Simulation summary

With r²SCAN+rVV10, we obtain for the reaction Hf(NMe2)4 → Hf(NMe2)3* + NMe2* (Hf(NMe2)4 = tetrakis(dimethylamido)hafnium) at a full inhibitor layer of phenol (bound by phenol → C6H5O* + ½ H2; 2.5 per nm²) on clean Ru(0001) surface (1.57 nm² supercell) (remark: not checked against measurements; the inhibitors move aside, over an unknown barrier) a reaction energy with the products still adsorbed, referenced to the separated reactants of -0.88 eV.

With optB88-vdW//r²SCAN+rVV10, we obtain for the reaction Hf(MeCp)2Me2 → C14H19Hf* + H* (by C-H scission, with the H going to the surface's N; Hf(MeCp)2Me2 = dimethylbis(methylcyclopentadienyl)hafnium) on bare (100) face of TiN (1.78 nm² supercell) (remark: not checked against measurements) a reaction energy with the products still adsorbed, referenced to the separated reactants of -0.15 eV.